r2SCAN+rVV10 predicts that SiMe2Cl2 adsorbed on bare TiN(100) (coverage 0.86 per nm², intact) (remark: partly dissociated, with a bond stretched by over 18%; at best metastable, as a reacted form is lower in r2SCAN+rVV10) has a net Bader charge on the adsorbate of -0.02 e and a work function change on adsorption of 0.54 eV.
r2SCAN+rVV10 gives single Pt atom on defective monolayer h-BN (divacancy, free-standing) (at the transition state for passing through) a deformation energy of the sheet of 1.47 eV.
HSE06+D3(BJ) predicts that the H-decorated O dangling bond at an Hf–O–Hf site near the interface of monolayer WS2 capped with amorphous HfO2 (1.2 Å into the amorphous HfO2 from interface 1) (remark: one site in one model; a lower structure may be missing; not checked against measurements) has a binding energy (positive if bound) relative to a free H atom (charge 0 before and after) of 5.15 eV, a binding energy (positive if bound) relative to a free H atom (Fermi level at the VBM of monolayer WS2) of 5.14 eV, a binding energy (positive if bound) relative to a free H atom (Fermi level at mid-gap of monolayer WS2) of 4.11 eV and a binding energy (positive if bound) relative to a free H atom (Fermi level at the CBM of monolayer WS2) of 3.07 eV.
RPBE predicts that nitrogen interstitial at an ⟨a⟩ edge dislocation with {10-10} glide plane in Co (P63/mmc) (Burgers vector 1/3⟨11-20⟩, line along [0001], glide plane (1-100), one defect per 8.2 Å of line) (remark: the same calculation in r2SCAN missed its lab check in other metals) has a binding energy to the dislocation (positive if they attract) of 0.52 eV.
r2SCAN on HSE06 geometries predicts that Mg substituting for Ti in rutile TiO2 (P42/mnm) (charge -1, spin 1/2, about Cs symmetry, nucleus: O with 3 Ti at 1.94 to 1.98 Å, 2.69 Å from the atom with the most spin, mean of 2 alike) (remark: this charge is never the stable one) has a quadrupole coupling eQVzz/h of ¹⁷O of 1.42 MHz and a net spin on the atom (in its Voronoi cell) of 0.029 electrons.
r2SCAN-D4//PBE0-D3(BJ) gives the gas-phase reaction [AgI]2 → 2 AgI (remark: not checked against measurements) a dissociation enthalpy at 298 K of 197.1 kJ/mol.
scalar-relativistic Hartree-Fock predicts that an isolated pair of neutral Br and Sr atoms (lowest electronic state found, classical scattering by the repulsive part of the potential, by centre-of-mass energy) (remark: not checked against measurements) has a momentum-transfer cross section (at 100 eV) of 5.13 Å², a momentum-transfer cross section (at 300 eV) of 2.99 Å², a momentum-transfer cross section (at 1000 eV) of 1.52 Å² and a momentum-transfer cross section (at 3000 eV) of 0.801 Å².
LAK ΔSCF on r2SCAN geometries predicts that an O atom (neighbours Ga at 1.83 Å (which has 4 O), Ga at 1.84 Å (4 O), Zn at 2.08 Å (5 O); 2.86 Å from the defect) at an O vacancy holding one H (charge -1; as H on metal; the missing O was bonded to 1 In and 2 Ga; nearest metals Ga at 1.8 Å, Ga at 2.0 Å, Ga at 2.8 Å, In at 3.0 Å and Zn at 3.3 Å) in amorphous InGaZnO_x (In/Ga/Zn molar ratio 1/3/2) (remark: not checked against measurements; a learned potential made the glass; metals trap two of the electrons, and in HSE06 such forms are almost never as stable as charge +1; includes a lasting rearrangement of the glass; without the cell's charged background, about 0.2 eV higher per unit of positive charge) has a core-level O 1s binding-energy shift (relative to its element's mean in the defect-free film) of -0.51 eV.
rev-vdW-DF2 gives subsurface interstitial O under the Si-terminated MnP-type RhSi(011) surface (axes b < a < c, 1.3 O atoms/nm², most stable site 2.15 to 4.3 Å deep) (remark: a whole plane shifted sideways, so it may depend on the slab's size) a height of O above the clean surface's top atoms of -3.08 Å, a distance from O to the nearest Si of 1.69 Å and a Bader charge of O of -1.51 e.
HSE06-D3(BJ)//r2SCAN+rVV10 predicts that the etch step (*O)2SiF2 + SF4(g) → (*O)SiF3 + *OSF3 (SF4 breaking the Si-O back bond; once the site has reacted with 1 HF) on single-silanol-terminated (101) surface of α-cristobalite SiO2 with a hydroxyl density of 4.9 nm⁻² (1.63 nm² cell) (remark: r2SCAN+rVV10 missed its lab check on barriers) has an activation barrier (from the adsorbed state) of 1.28 eV, a transition-state energy (relative to the separated reactants) of 0.81 eV, a reverse barrier of 0.33 eV and an overall barrier (largest rise from any state to a later one) of 1.28 eV.
transition-state theory with Eckart tunneling on ωB97M-V//ωB97X-D3(BJ) gives the gas-phase silylation Nb(CH3)3Cl2 + SiH4 → Nb(SiH3)(CH3)3Cl + HCl (remark: not checked against measurements) a log10 of the rate constant in cm³ molecule⁻¹ s⁻¹ (100 °C, high-pressure limit) of -37.5, a log10 of the rate constant in cm³ molecule⁻¹ s⁻¹ (200 °C, high-pressure limit) of -32.2, a log10 of the rate constant in cm³ molecule⁻¹ s⁻¹ (300 °C, high-pressure limit) of -28.7 and a log10 of the rate constant in cm³ molecule⁻¹ s⁻¹ (400 °C, high-pressure limit) of -26.2.
HSE06 on r2SCAN geometries gives an O atom (bonded to 3 In at 2.07 to 2.16 Å) in amorphous In-Ga-Zn oxide (In:Ga:Zn = 4:2:3) (defect-free, quenched sample 6) (remark: such values missed their lab check; a learned potential made the glass) a quadrupole coupling C_Q of ¹⁷O of 5.30 MHz.
r2SCAN on r2SCAN+rVV10 geometries gives one He atom in H-free amorphous silicon oxycarbide with 9 at.% C (Si42C10O64 model) (at one cell's lowest site, centred 2.97 Å from the nearest atom of the undisturbed glass, closest contacts He to O 2.98 Å and He to O 2.98 Å) (remark: not checked against measurements; the glass is a bond-switching model) a solution energy (from the free gas, negative if bound) of 0.00 eV.
r2SCAN+rVV10 gives one N2 molecule in amorphous SiBCN with 8% H (modelled as Si28B24N54C8H10) (at one cell's lowest site, centred 3.06 Å from the nearest atom of the undisturbed glass, closest contact N to H 2.64 Å) (remark: not checked against measurements; the glass is a bond-switching model; for the intact gas, which may also react with the glass) a solution energy (from the free gas, negative if bound) of -0.38 eV and a zero-point correction to the solution energy of 0.02 eV.
r2SCAN meta-GGA gives an In atom (bonded to 5 O; 3.97 Å from the defect) at an O vacancy (charge +2; the missing O was bonded to 4 In; nearest metals In at 2.4 Å, In at 2.4 Å, In at 2.5 Å, In at 2.7 Å and Zn at 3.0 Å) in amorphous In-Zn-O with In:Zn = 1:2 (remark: not checked against measurements; a learned potential made the glass; the structure isn't a minimum in HSE06; without the cell's charged background, about 0.2 eV higher per unit of positive charge; with the core hole its sign may differ) an initial-state In 1s binding-energy shift (relative to its element's mean in the defect-free film) of -0.21 eV and an initial-state In 1s binding-energy shift (relative to the same atom without the defect) of 0.01 eV.
CCSD(T)//ωB97X-D3(BJ) predicts that gaseous SiHEt2 (name: diethylhydridosilicon) (remark: not checked against measurements) has a vertical ionization energy of 7.50 eV, an adiabatic ionization energy of 6.54 eV, a vertical electron affinity of 0.50 eV and an anion vertical detachment energy of 1.56 eV.